[hybrid DFT (HSE06)] WCrN in P4/nmm: calculated band gap = 0.00 eV